Computed values

According to HSE06+SOC, holes in the valence band of C₆H₈AgIN₂ (P1̄) has a Seebeck coefficient at 300 K and a carrier concentration of 1e+21 cm⁻³ of 17 uV/K.

At the HSE06+SOC level, holes in the valence band of YbB₆ (Pm3̄m) shows a Seebeck coefficient at 300 K and a carrier concentration of 1e+18 cm⁻³ of -37 uV/K, a Seebeck coefficient at 300 K and a carrier concentration of 1e+19 cm⁻³ of -28 uV/K, a Seebeck coefficient at 300 K and a carrier concentration of 1e+20 cm⁻³ of 57 uV/K and a Seebeck coefficient at 300 K and a carrier concentration of 1e+21 cm⁻³ of 23 uV/K.

At the r2SCAN+SOC level, electrons in the conduction band of Y₂BeO₄ (Pnma) shows a Seebeck coefficient at 300 K and a carrier concentration of 1e+21 cm⁻³ of -25 uV/K.

According to HSE06+SOC, holes in the valence band of Sr(OH)Cl·4H₂O (P1̄) (remark: The holes are so heavy that they may hop rather than move in bands, which the calculation assumes) has a Seebeck coefficient at 300 K and a carrier concentration of 1e+18 cm⁻³ of 760 uV/K, a Seebeck coefficient at 300 K and a carrier concentration of 1e+19 cm⁻³ of 562 uV/K, a Seebeck coefficient at 300 K and a carrier concentration of 1e+20 cm⁻³ of 363 uV/K and a Seebeck coefficient at 300 K and a carrier concentration of 1e+21 cm⁻³ of 160 uV/K.

According to r2SCAN+SOC, electrons in the conduction band of As₂Se₃ (P1̄) has a Seebeck coefficient at 300 K and a carrier concentration of 1e+21 cm⁻³ of -33 uV/K.

At the HSE06+SOC level, holes in the valence band of Cs₂NaGaF₆ (R3̄m) (remark: The holes are so heavy that they may hop rather than move in bands, which the calculation assumes) shows a Seebeck coefficient at 300 K and a carrier concentration of 1e+18 cm⁻³ of 796 uV/K, a Seebeck coefficient at 300 K and a carrier concentration of 1e+19 cm⁻³ of 598 uV/K, a Seebeck coefficient at 300 K and a carrier concentration of 1e+20 cm⁻³ of 400 uV/K and a Seebeck coefficient at 300 K and a carrier concentration of 1e+21 cm⁻³ of 202 uV/K.

At the HSE06+SOC level, holes in the valence band of PdGeS₃ (C2/m) shows a Seebeck coefficient at 300 K and a carrier concentration of 1e+18 cm⁻³ of 528 uV/K, a Seebeck coefficient at 300 K and a carrier concentration of 1e+19 cm⁻³ of 331 uV/K, a Seebeck coefficient at 300 K and a carrier concentration of 1e+20 cm⁻³ of 144 uV/K and a Seebeck coefficient at 300 K and a carrier concentration of 1e+21 cm⁻³ of 53 uV/K.

According to r2SCAN+SOC, holes in the valence band of SrP₈N₁₄ (Cmcm) has a Seebeck coefficient at 300 K and a carrier concentration of 1e+18 cm⁻³ of 621 uV/K, a Seebeck coefficient at 300 K and a carrier concentration of 1e+19 cm⁻³ of 423 uV/K, a Seebeck coefficient at 300 K and a carrier concentration of 1e+20 cm⁻³ of 233 uV/K and a Seebeck coefficient at 300 K and a carrier concentration of 1e+21 cm⁻³ of 73 uV/K.